Calculated properties

| Formula | Symmetry | Case | Theory | Remark | Result |
|---|---|---|---|---|---|
| the gas-phase ligand exchange WOF4 + SiH3N(CH3)2 → WO(N(CH3)2)F3 + SiH3F | - | - | transition-state theory with Eckart tunneling on r2SCAN-D4//ωB97X-D3(BJ) (ωB97X-V for some structures) | not checked against measurements; overstated, as the saddle lies below the reactants | log10 of the rate constant in cm³ molecule⁻¹ s⁻¹ (100 °C, high-pressure limit) -13.5; log10 of the rate constant in cm³ molecule⁻¹ s⁻¹ (200 °C, high-pressure limit) -14.0; log10 of the rate constant in cm³ molecule⁻¹ s⁻¹ (300 °C, high-pressure limit) -14.3; log10 of the rate constant in cm³ molecule⁻¹ s⁻¹ (400 °C, high-pressure limit) -14.5 |
| reactant complex of the gas-phase reaction MoH2Cp2 + SiCl(OSiH3)3 → MoHCp2Cl + SiH(OSiH3)3 | - | singlet; second reactant: a molecular model of a chloride; surface modeled: silica | ωB97X-D3(BJ) | - | Si-H distance (bond that the reaction forms) 2.99 Å; Si-H Mayer bond order (bond that the reaction forms) 0.03 |
| Si (silicon) | - | complex of a substitutional Zn atom and the Ni interstitial (Zn_Si–Ni_i), charge 0, spin 1, about C3v symmetry, nucleus: Zn with 4 Si at 2.26 to 2.52 Å and 1 Ni at 2.30 Å, part of the defect, 2.3 Å from the atom with the most spin | r2SCAN on HSE06 geometries | the ground state is unsure | quadrupole coupling eQVzz/h of ⁶⁷Zn -45.6 MHz; net spin on the atom (in its Voronoi cell) 0.173 electrons |
| product complex of the vapor-phase ligand redistribution WH2(O)F2 + BH3 → WH3(O)F + BH2F | - | spin-zero state | ωB97X-V | - | W-B distance (additional bond between the two reactants) 2.58 Å; W-B Mayer bond order (additional bond between the two reactants) 0.20; W-H distance (additional bond between the two reactants) 1.87 Å; W-H Mayer bond order (additional bond between the two reactants) 0.44; F-B distance (additional bond between the two reactants) 1.50 Å; F-B Mayer bond order (additional bond between the two reactants) 0.70 |
| Se-for-N substitution at a threefold N bonded to two Al and one Ga, close to the interface between SiO2 and the polar faces of Al0.25Ga0.75N | - | 1.0 Å into the Al0.25Ga0.75N from its (000-1) nitrogen-face interface with SiO2 (interface 2) | TASK | one site in one model; shallow levels aren't counted | stable charge across the gap of Al0.25Ga0.75N 0.00 e |
| α-cristobalite SiO2(101) with 4.9 single silanols per nm² | - | loss peak (mostly the O-H stretch of weakly hydrogen-bonded OH bonded to Si) in the infrared difference spectrum (after less before, reacting groups only, field normal to the surface, 20 cm-1 line width) of the step O-SiMe3* + Al2Me6 → O-Al2Me5* + SiMe4 (earlier: SiMe3(NMe2) binds at O-H and loses NMe2 as HNMe2), 1.6 nm² cell | r2SCAN+rVV10 | not checked against measurements; the product may have lower forms | infrared intensity lost (per cell, as that of one line of the same height) 37 km/mol |
| clean (100) surface of TiN | - | Cl atom (bonded to W, and to Ti of the surface; Cl-W 2.56 Å, Cl-surface Ti 2.45 Å) of intact adsorbed WOCl4, areal coverage of 0.86 per square nanometer | PBEsol ΔSCF on r2SCAN+rVV10 geometries | its lab check passed, but had no case like this | core-level Cl 2p3/2 binding energy (from the Fermi level, calibrated to one measured line) 198.80 eV |
| amorphous GaZnO_x (Ga/Zn = 5/1) | - | O atom (bonded to 3 Ga; 2.26 Å from the defect) at an O vacancy (charge +2; the missing O was bonded to 3 Ga; nearest metals Ga at 1.8 Å, Ga at 2.0 Å, Ga at 2.4 Å, Ga at 3.2 Å and Ga at 3.2 Å) | DFT (r2SCAN) | such values missed their lab check; a learned potential made the glass | quadrupole coupling C_Q of ¹⁷O 5.14 MHz; field-gradient asymmetry η 0.55 |
| elementary step CH3CH2CH3* → CH3CHCH3* + H* at the Si/Ti-terminated (0001) surface of Ti5Si3 | - | - | RPBE//rev-vdW-DF2 | not checked against measurements; the program warned about an electronic state | reaction energy (each species adsorbed separately) -1.19 eV |
| amorphous InZnO_x (In/Zn = 5/1) | - | O atom (bonded to 4 In at 2.09 to 2.18 Å), quenched sample no. 3, free of defects | DFT (r2SCAN) | such values missed their lab check; a learned potential made the glass | quadrupole coupling C_Q of ¹⁷O 2.04 MHz; field-gradient asymmetry η 0.09 |
| AlN with 33.3% cation-site Y doping in the layered-hexagonal (h-BN-type) phase, layers held planar | - | on a wurtzite-phase (0001) template at 0% epitaxial strain, single quasirandom Al32Y16N48 supercell | r2SCAN+rVV10 | not checked against measurements | lattice constant a 3.346 Å; lattice constant c 4.911 Å |
| (110) surface of MgF2 | - | ligand transfer F* + SOCl2 → Cl* + SOFCl, which hands Cl to a top Mg atom (originally bonded to 5 F), lateral cell area of 1.58 nm² | r2SCAN+rVV10 | this method missed its lab check on barriers; a lower path may exist | activation barrier (from the adsorbed state) 1.18 eV; transition-state energy (relative to the separated reactants) 0.03 eV; reverse barrier (from the adsorbed products) 0.08 eV |
| wurtzite Al0.75Sc0.25N with Mg on 8.33% of the cation sites and Hf on 8.33% of the cation sites | - | stress-free, one quasi-random Al28Sc12Hf4Mg4N48 cell, uniform polarization reversal through the layered hexagonal structure | DFT-LDA | the same calculation in r2SCAN+rVV10 missed its lab check; real films switch at far lower fields | intrinsic coercive field from the path's steepest slope (forward) 5.0 MV/cm; intrinsic coercive field from the path's steepest slope (backward) 3.8 MV/cm |
| Rh(CH2CHCH2)2(CH2CHCH)(ads) → Rh(CH2CHCH2)2(ads) + CH2CHCH(ads) on Rh(100) | - | - | harmonic transition-state theory on optB88-vdW//rev-vdW-DF2 | the same calculation in rev-vdW-DF2 missed its lab check on barriers; a bond is so stretched that an adsorbate may be little more than its pieces; the path may not begin at the reactant's pose | log10 of the forward rate constant in s⁻¹ (200 °C) 11.3; log10 of the forward rate constant in s⁻¹ (300 °C) 11.7; log10 of the forward rate constant in s⁻¹ (400 °C) 11.9 |
| hydroxylated monoclinic HfO2(-111), with 2.3 terminal OH and 2.3 bridging OH per nm² | - | reaction O-H* + AlMeCl2 → O-AlCl2* + CH4 (first ligand exchange), 1.31 nm² cell | rev-vdW-DF2//r2SCAN+rVV10 | not checked against measurements | adsorption energy before reaction (negative if bound) -2.69 eV; reaction energy (from the separated reactants to the separated products) -3.25 eV; reaction energy (from the separated reactants to the separated products, at the best site found) -3.43 eV; reaction energy (from the separated reactants to the adsorbed products, before desorption) -3.35 eV; desorption energy of the gaseous product 0.09 eV |
| Pb-doped InAs (F-43m, 6.25% of In sites substituted, 1.1×10²¹ cm⁻³) | - | regular array of uncharged dopant atoms, r2SCAN+rVV10-optimized cell of the undoped host, spin-orbit effects omitted | HSE06 on r2SCAN geometries | not checked against measurements | calculated band gap of the undoped host 0.377 eV |
| WO3 | P21/c | Pt on W's site | DFT (r2SCAN) | this charge state isn't settled | distance from the Pt atom to its nearest neighbour, O (charge -1) 1.89 Å; displacement of the Pt atom from the lattice site (charge -1) 0.20 Å; distance from the Pt atom to its nearest neighbour, O (charge -2) 1.94 Å; displacement of the Pt atom from the lattice site (charge -2) 0.20 Å |
| clean AlN(11-20) | - | reaction N2H4(g) → N2H3* + H* (dissociative adsorption; N2H3 goes to the Al atom and H to the N atom) at two bonded surface atoms (bare Al and bare N), 1.07 nm² cell | transition-state theory on r2SCAN+rVV10 | this method missed its lab check on barriers | log10 of the rate of crossing the barrier in s⁻¹ (from the gas at 1 Torr, per free site, 1100 °C) 4.5; log10 of the rate of crossing the barrier in s⁻¹ (from the gas at 1 Torr, per free site, 1350 °C) 4.1; log10 of the rate of crossing the barrier in s⁻¹ (from the gas at 1 Torr, per free site, 1600 °C) 3.9; log10 of the rate constant of crossing the barrier in s⁻¹ (from the adsorbed state, 1100 °C) 7.8; log10 of the rate constant of crossing the barrier in s⁻¹ (from the adsorbed state, 1350 °C) 8.8; log10 of the rate constant of crossing the barrier in s⁻¹ (from the adsorbed state, 1600 °C) 9.5 |
| CH3CH2I* dissociation to CH3CHI* and H* on the Mo(110) surface at a Cp precoverage of 2.3 nm⁻² | - | simulation cell of 1.75 nm² in the surface plane | optB88-vdW//rev-vdW-DF2 | the same calculation in rev-vdW-DF2 missed its lab check on clean surfaces' barriers; the clean surface's value is doubtful; only an estimate, as no saddle converged; a reactant or product has no intact minimum; the clean surface's cell may differ in width; further bonds break past the saddle | energy of the transition state less that on the clean surface, both relative to the gas 0.02 eV |
| monoclinic zirconia | P2_1/c | Zr-site Co (Co_Zr), charge +2, spin 5/2, about C1 symmetry, nucleus: O with 3 Zr at 2.15 to 2.23 Å, 2.93 Å from the atom with the most spin | r2SCAN on HSE06 geometries | a lower, rearranged state exists; the ground state is unsure | quadrupole coupling eQVzz/h of ¹⁷O -11.4 MHz; net spin on the atom (in its Voronoi cell) 0.709 electrons |
| gaseous SnCl3(OSiH3) | - | name: trichloro(siloxo)tin | binary-encounter-Bethe (BEB) theory on G0W0 levels//ωB97X-D3(BJ) | not checked against measurements | total electron-impact ionization cross section at 12 eV 0.0131 Å²; total electron-impact ionization cross section at 15 eV 1.97 Å²; total electron-impact ionization cross section at 20 eV 6.60 Å²; total electron-impact ionization cross section at 30 eV 12.9 Å²; total electron-impact ionization cross section at 50 eV 17.7 Å²; total electron-impact ionization cross section at 70 eV 18.6 Å² |
| wurtzite ZnO(10-10) fluorinated to 11.9 F/nm² | - | F atom (bonded to 2 Zn of the surface) of reacted F2 (split into 2 × F (on Zn)), areal coverage of 0.75 per square nanometer | r2SCAN+rVV10 | the surface is metastable, as it has a lower form; other products may be lower | shortest bond length F-Zn (to the surface) 2.00 Å; longest bond length F-Zn (to the surface) 2.06 Å; height above the adsorbate-free surface's top heavy atom -2.6 Å |
| amorphous InZnO_x (In/Zn = 2/1) | - | O atom (bonded to 3 In and 1 Zn; 3.50 Å from the defect) at an O vacancy holding one H (charge +1; as H on metal; the missing O was bonded to 4 In; nearest metals In at 2.1 Å, In at 2.2 Å, In at 2.4 Å, In at 2.8 Å and Zn at 3.7 Å) | DFT (r2SCAN) | not checked against measurements; a learned potential made the glass; the structure isn't a minimum in HSE06; without the cell's charged background, about 0.2 eV higher per unit of positive charge; with the core hole its sign may differ | initial-state O 1s binding-energy shift (relative to its element's mean in the defect-free film) -0.12 eV; initial-state O 1s binding-energy shift (relative to the same atom without the defect) 0.06 eV |
| F2 on GaN(0001) with 75% of top Ga sites capped by OH and 25% by H2O | - | adsorbed as the whole molecule, 0.95 per square nanometre | HSE06-D3//r2SCAN+rVV10 | not checked against measurements; the slab has an unscreened polarization field; the surface is metastable, as it has a lower form; at best metastable, as a reacted form is lower in r2SCAN+rVV10 | adsorption energy (negative if bound) 0.20 eV |
| PdSi | Pnma | free-standing 0.61 nm thick (001) film, 8 atomic layers, both faces Si-terminated and cut 0.73 Å above the next Pd layer | DFT (r2SCAN) | - | relaxed interlayer spacing (layers 1 and 2 from the top) 0.717 Å; relaxed interlayer spacing (layers 2 and 3 from the top) 0.595 Å; relaxed interlayer spacing (layers 3 and 4 from the top) 0.690 Å |
| gaseous Co(acac)(CO) | - | name: (acetylacetonato)(carbonyl)cobalt | ωB97M-V//ωB97X-D3(BJ) | the singlet is spin-contaminated, so the true gap is probably about twice this | electronic energy of the singlet relative to the triplet 0.49 eV |
| Ge(111) capped by a monolayer of H, one on each topmost Ge | - | etch step I(g) → I (on the site's own Ge), with none of the surface's bonds parted (the first reaction of I• near the Ge-Ge back bond of (*Ge)3GeI), lateral cell area of 1.25 nm² | HSE06-D3(BJ)//r2SCAN+rVV10 | not checked against measurements; without the halogen atom's spin-orbit coupling | adsorption energy before reaction (negative if bound) -0.60 eV |
| inward hopping of N atoms at the RhAl(110) surface with Al/Rh termination | - | most weakly bound atom of a 5.3 atoms/nm² N adlayer (4 per cell), the rest remaining adsorbed, from its most stable subsurface site within 2.15 Å of the surface to its most stable site at a depth of 2.15–4.3 Å | rev-vdW-DF2 | not checked against measurements; not the effective barrier, as the route passes a lower minimum that would trap the atom | energy of the saddle point relative to the starting site (without zero-point energy) 1.76 eV |
| antiferrodistortive strontium titanate | - | Ti-site Au (Au_Ti), charge -2, spin 1/2, about C1 symmetry, nucleus: Ti with 6 O at 1.84 to 2.09 Å, 3.92 Å from the atom with the most spin | r2SCAN on HSE06 geometries | not checked against measurements; this charge is never the stable one; some of the distortion may be the host's own | quadrupole coupling eQVzz/h of ⁴⁷Ti -26.9 MHz |
| rutile (titanium dioxide) | - | Ti-site Zn (Zn_Ti), charge -1, spin 1/2, about Cs symmetry, nucleus: O with 2 Ti at 2.09 Å and 1 Zn at 2.11 Å, with the most spin | r2SCAN on HSE06 geometries | this charge is never the stable one; in a test radical the isotropic part was over 25% off the all-electron value | isotropic ¹⁷O hyperfine coupling a -98.5 MHz; axial ¹⁷O hyperfine coupling b (A∥ = a + 2b) -120 MHz |
| cubic zinc sulfide | - | S-site P (P_S), in the q = +3 charge state | DFT (r2SCAN) | such values missed their lab check, which had only other elements | initial-state Zn 2p binding-energy shift from the perfect crystal (one atom 4.1 Å from the defect's centre, the lower in value of 2 sorts there) 1.01 eV; initial-state Zn 2p binding-energy shift from the perfect crystal (one atom 4.1 Å from the defect's centre, the higher in value of 2 sorts there) 1.12 eV; initial-state S 2p binding-energy shift from the perfect crystal (one atom 4.4 Å from the defect's centre) 1.04 eV; initial-state S 2p binding-energy shift from the perfect crystal (one atom 4.5 Å from the defect's centre) 1.05 eV; initial-state Zn 2p binding-energy shift from the perfect crystal (one atom 5.7 Å from the defect's centre) 1.38 eV |
| β-Si3N4(0001) with 6.0 NH2 and 6.0 NH per nm² | - | reaction N-SiH2(NHtBu)* + NH2 → N-SiH(NHtBu)* + NH3 (hydrogen abstraction by a radical; following N-H* + SiH2(NHtBu)2 → N-SiH2(NHtBu)* + tBuNH2; the grafted Si is bonded to one NH of the surface), 1.50 nm² cell | rev-vdW-DF2//r2SCAN+rVV10 | not checked against measurements | activation barrier (from the adsorbed state) -0.03 eV; transition-state energy (relative to the separated reactants) -0.33 eV; reverse barrier (from the adsorbed products) 0.88 eV; overall barrier (largest rise from any state to a later one, desorption included) 0.27 eV |